r²SCAN+rVV10 gives a surface O atom (bonded to 2 H and Hf; donating 2 H bonds to O; 1.3 Å below the adsorbate-free surface's top heavy atom) beside reacted tBuCOOH (split into C5H9O2 (on Hf) and H (on O)) on amorphous HfO2 surface with OH at an areal density of 6.7 nm⁻² (at a coverage of 0.84/nm²) (remark: one small patch, and a learned potential made the glass; other products may be lower) a shortest O-H bond distance of 0.98 Å, a largest bond length d(O–H) of 1.02 Å, an O-Hf bond distance of 2.17 Å and a closest H···O contact among donated hydrogen bonds of 1.60 Å.

r²SCAN+rVV10 predicts that a surface O atom (bonded to 2 H and Zr; donating an H bond to O; 0.9 Å above the adsorbate-free surface's top heavy atom) beside reacted BuPO3H2 (split into C4H10O3P (on Zr) and H (on O)) on hydroxylated monoclinic ZrO2(-111), with 4.5 bridging OH per nm² (coverage 0.75 per nm²) (remark: other products may be lower) has a shortest O-H bond distance of 0.97 Å, a largest bond length d(O–H) of 1.01 Å, an O-Zr bond distance of 2.26 Å and a H···O distance of the donated hydrogen bond of 1.63 Å.

r²SCAN+rVV10 predicts that a surface O atom (bonded to 2 H and 2 Al; donating an H bond to Cl, donating an H bond to O; level with the adsorbate-free surface's top heavy atom) beside intact adsorbed Si2Cl6 on surface-hydroxylated (0001) α-Al2O3 (areal density of bridging OH = 15.3 nm⁻²) (at a coverage of 0.73/nm²) (remark: partly dissociated, with a bond stretched by over 18%; a bond of the surface opens) has a shortest O-H bond distance of 1.00 Å, a largest bond length d(O–H) of 1.01 Å, a shortest O-Al bond distance of 1.91 Å, a largest bond length d(O–Al) of 2.15 Å, a H···Cl distance of the donated hydrogen bond of 1.98 Å and a H···O distance of the donated hydrogen bond of 1.71 Å.